Calculated properties

NiAuCd2 (R3m); r²SCAN; volume: 17.3 Å³/atom
ordered FrBa0.5Sr0.5F3 (Fm-3m), biaxially strained by -2% in the (111) plane; r²SCAN (remark: doubtful: the cell may not be fully relaxed); theoretical smallest direct gap: 6.310 eV
BeAl2SiN4 (I-42m); r²SCAN; mean electron mass: 0.37 m_e
TiPt2Se4Te2 (P-3m1), ε_[11-20] = +2%, uniaxial; rVV10; volume: 24.1 Å³/atom
calcium indium oxide (CaIn2O4) (Cmcm); r2SCAN+D4; static permittivity: 17.7
ordered Cd0.6Zn0.4S0.2Te0.8 (Cm), biaxially strained by -3.6% in the (010) plane; Stillinger-Weber (force field); lowest optical phonon at the zone centre (negative if imaginary): 58.64 cm⁻¹
TiRh2In (Fm-3m), constrained to the MgRh2In lattice; GGA-PBEsol; density of states within about 0.2 eV of the Fermi level: 0.937 states/eV per atom; mean Fermi velocity: 2.469 10⁵ m/s
aluminium orthovanadate (AlVO4) (F-43m), biaxially strained by -2% in the (001) plane; MS2; energy relative to the unstrained cell: 4.103 meV/atom; mean in-plane stress, positive in tension: -1.532 GPa
ordered Hf0.5Ti0.5SeTe (Pm), biaxially strained by +1.5% in the (100) plane; DFT-LDA; theoretical band gap: 0.00 eV
InGaS2 (C2/c); MACE-MPA-0 (machine-learned potential) (remark: without LO-TO splitting); top optical phonon: 338 cm-1
ZrSn2 (I4/mcm); vdW-DF2; energy of formation: -0.10 eV/atom
CaZrPbO5 (P-1); r²SCAN; longest distance from Pb to its first shell of neighbours: 2.390 Å
MnFePtGa (F-43m); TM; net moment: 1.04 μB/atom
Li2BiSbO4 (P2/m); r²SCAN; density: 6.508 g/cm³; mean distance to the nearest neighbour: 2.309 Å; lattice constant a: 5.534 Å; lattice constant b: 3.423 Å; lattice constant c: 5.852 Å; β of the conventional cell: 109.8 °
ordered InAs0.5P0.25Sb0.25 (I-4), biaxially strained by +1% in the (001) plane; r2SCAN+D4; volume: 29.3 Å³/atom
BSiSbN4 (R3); WC; theoretical smallest direct gap: 3.005 eV
TiMoSSe3 (P3m1), +1.6% biaxial strain in the (0001) plane, other dimensions held; vdW-DF-cx; density of states within about 0.2 eV of the Fermi level: 0.381 states/eV per atom
HfW3C2As2 (P3m1); GGA-PBEsol (remark: without LO-TO splitting); top optical phonon: 652 cm-1
KLaSSe (R3m); EV93; hole mass (harmonic mean over directions): 0.941 m_e
BaErB2O6 (R-3); GGA-PBEsol; elastic constant C44: 25.65 GPa; largest spin moment on one atom: 3.070 μB; Poisson's ratio (Hill average): 0.334; longitudinal speed of sound in a polycrystal: 4.909 km/s; transverse speed of sound in a polycrystal: 2.451 km/s; elastic Debye temperature: 342.8 K
MoNi2 (Fd-3m); DFT-LDA; density of states within about 0.2 eV of the Fermi level: 1.299 states/eV per atom
Sb2Al3As5 (I-4m2), external pressure of 3 GPa; HSE; density of states within about 0.2 eV of the Fermi level: 0.129 states/eV per atom
ordered Mg0.75Cd0.25PtIn (P-43m); GGA-PBEsol; longitudinal speed of sound in a polycrystal: 3.526 km/s; transverse speed of sound in a polycrystal: 1.349 km/s; elastic Debye temperature: 165.2 K
cubic Cs2NaAlF6 (Fm-3m), biaxially strained by +1% in the (001) plane; HSE; theoretical band gap: 8.97 eV
ordered Sn0.25Si0.25Ge0.5 (P3m1), uniaxially strained by +4.5% along [1-100], zero transverse strain; GFN1-xTB (tight binding); energy relative to the unstrained cell: 14.87 meV/atom; uniaxial stress, positive in tension: 3.931 GPa
Ta2NbMo3 (R-3m), constrained to the Hf2NbMo3 lattice; HSE; theoretical band gap: 0.00 eV
CaZnW2O8 (I-4); r²SCAN; volume: 11.9 Å³/atom
NbWSSe3 (P3m1), external pressure of 2 GPa; rev-vdW-DF2; density of states within about 0.2 eV of the Fermi level: 0.465 states/eV per atom
Sc3Cu2Sn3 (P-62m); HSE; theoretical band gap: 0.00 eV
TiMnRhGe (F-43m), +1.6% biaxial strain in the (001) plane; MACE-MPA-0 (machine-learned potential); volume: 13.9 Å³/atom
Sc3Al3N2O6 (C2/m); r²SCAN; mean electron mass: 0.87 m_e
CaMnSi2O6 (R-3), -2% uniaxial strain along [11-20]; rigid-ion Morse (force field); lowest optical phonon at the zone centre (negative if imaginary): 92.35 cm⁻¹